First-principles data

Crystal & Space group & Case & Theory & Remark & Result \\
\hline
In2Ga3AlN6 & Cm & -1.5% biaxial strain in the (100) plane & GGA-PBEsol & - & longest distance from In to its first shell of neighbours 2.172 Å; strain normal to the (100) plane 0.755 % \\
In$_{3}$P$_{2}$As & No. 21 & +1% strain applied along the [010] axis & GGA-PBE & - & longest distance from In to its first shell of neighbours 2.660 Å; mean transverse strain -0.338 % \\
ordered Sc$_{0.8}$In$_{0.2}$N & No. 12 & -0.8% strain applied along the [001] axis & GGA-PBEsol & - & longest distance from In to its first shell of neighbours 2.313 Å; mean transverse strain 0.164 % \\
BiIn & No. 71 & - & GGA-PBEsol & - & longest distance from In to its first shell of neighbours 3.294 Å \\
In$_{3}$Mg$_{3}$Si$_{2}$ & No. 6 & -3.6% equibiaxial strain in (001) & GGA-PBE & doubtful & longest distance from In to its first shell of neighbours 3.624 Å \\
ordered In$_{0.25}$Ga$_{0.75}$P$_{0.25}$As$_{0.75}$ & No. 25 & +1.5% strain applied along the [010] axis & GGA-PBE & - & longest distance from In to its first shell of neighbours 2.659 Å; mean transverse strain -0.346 % \\
In$_{3}$AsSb$_{2}$ & No. 44 & +0.75% strain applied along the [100] axis & GGA-PBE & - & longest distance from In to its first shell of neighbours 2.874 Å; mean transverse strain -0.217 % \\
BiIn$_{7}$Au$_{4}$ & No. 38 & +1.6% equibiaxial strain in (100) & GGA-PBE & - & longest distance from In to its first shell of neighbours 3.448 Å; strain normal to the (100) plane -1.554 % \\
In7GaAs8 & Pm & -0.75% biaxial strain in the (001) plane & DFT-LDA & - & longest distance from In to its first shell of neighbours 2.637 Å; strain normal to the (001) plane 0.468 % \\
ordered In$_{0.5}$Ga$_{1.5}$NAs & No. 6 & +1% strain applied along the [010] axis & GGA-PBE & - & longest distance from In to its first shell of neighbours 2.665 Å; mean transverse strain -0.281 % \\
Al$_{2}$Ga$_{3}$InN$_{6}$ & No. 8 & -1% strain applied along the [010] axis & r2SCAN meta-GGA & - & longest distance from In to its first shell of neighbours 2.126 Å; mean transverse strain 0.244 % \\
InGa3O6 & Cm & -3% uniaxial strain along [001] & GGA-PBE & - & longest distance from In to its first shell of neighbours 2.067 Å; mean transverse strain 1.256 % \\
In$_{2}$SbCl & No. 31 & +2% strain applied along the [010] axis & GGA-PBEsol & - & longest distance from In to its first shell of neighbours 3.227 Å; mean transverse strain -0.500 % \\
InCuTe$_{2}$ & No. 12 & -0.5% equibiaxial strain in (100) & GGA-PBE & - & longest distance from In to its first shell of neighbours 3.067 Å; strain normal to the (100) plane 0.565 % \\
InTlAsBr & No. 69 & -1.5% equibiaxial strain in (001) & GGA-PBE & - & longest distance from In to its first shell of neighbours 3.027 Å; strain normal to the (001) plane 1.438 % \\
NbInO$_{4}$ & No. 65 & +2.4% equibiaxial strain in (010) & GGA-PBEsol & - & longest distance from In to its first shell of neighbours 2.197 Å; strain normal to the (010) plane -1.362 % \\
InSc$_{2}$N$_{3}$ & No. 71 & -3% strain applied along the [010] axis & GGA-PBE & - & longest distance from In to its first shell of neighbours 2.386 Å; mean transverse strain 0.922 % \\
In$_{3}$Sc$_{4}$YN$_{8}$ & No. 6 & -2% equibiaxial strain in (001) & GGA-PBEsol & - & longest distance from In to its first shell of neighbours 2.359 Å; strain normal to the (001) plane 1.091 % \\
SnCuInAg & No. 6 & -1.2% equibiaxial strain in (001) & GGA-PBEsol & - & longest distance from In to its first shell of neighbours 3.212 Å \\
InBAsP & No. 31 & - & GGA-PBEsol & - & longest distance from In to its first shell of neighbours 2.622 Å \\
InKOSe & No. 25 & - & GGA-PBEsol & - & longest distance from In to its first shell of neighbours 2.125 Å \\
AlIn$_{3}$NSb$_{3}$ & No. 25 & -1% equibiaxial strain in (001) & GGA-PBE & - & longest distance from In to its first shell of neighbours 2.825 Å; strain normal to the (001) plane 1.262 % \\
NiAg3In8 & C2 & -0.5% uniaxial strain along [001] & GGA-PBEsol & - & longest distance from In to its first shell of neighbours 3.754 Å; mean transverse strain 0.207 % \\
In$_{9}$Ni$_{4}$La$_{11}$ & No. 65 & - & GGA-PBEsol & - & longest distance from In to its first shell of neighbours 3.781 Å \\
AlInMn & No. 69 & -0.8% equibiaxial strain in (010) & GGA-PBEsol & - & longest distance from In to its first shell of neighbours 3.162 Å; strain normal to the (010) plane 0.242 % \\
YSc2InN4 & P2/m & +1% uniaxial strain along [001] & GGA-PBE & - & longest distance from In to its first shell of neighbours 2.449 Å; mean transverse strain -0.213 % \\
GaIn$_{2}$NAs$_{2}$ & No. 44 & +2.4% equibiaxial strain in (010) & GGA-PBE & - & longest distance from In to its first shell of neighbours 2.207 Å; strain normal to the (010) plane -1.324 % \\
KInHf2Se6 & Amm2 & at 2 GPa & GGA-PBEsol & doubtful: the cell's symmetry or starting geometry may have kept it from a lower structure & longest distance from In to its first shell of neighbours 2.825 Å; change in volume -3.744 % \\
ordered In$_{0.75}$Ga$_{0.25}$Te$_{0.5}$Se$_{0.5}$ & No. 22 & +0.75% equibiaxial strain in (010) & GGA-PBE & - & longest distance from In to its first shell of neighbours 3.571 Å; strain normal to the (010) plane -0.494 % \\
In$_{2}$O$_{3}$ & No. 60 & -1.2% strain applied along the [001] axis & GGA-PBEsol & - & longest distance from In to its first shell of neighbours 2.308 Å; mean transverse strain 0.390 % \\
ordered InGa$_{0.5}$Al$_{0.5}$O$_{3}$ & No. 8 & -3% equibiaxial strain in (001) & GGA-PBEsol & - & longest distance from In to its first shell of neighbours 2.413 Å; strain normal to the (001) plane 1.717 % \\
NiIn4 & Ccce & -1% biaxial strain in the (001) plane & GGA-PBE & - & longest distance from In to its first shell of neighbours 3.151 Å \\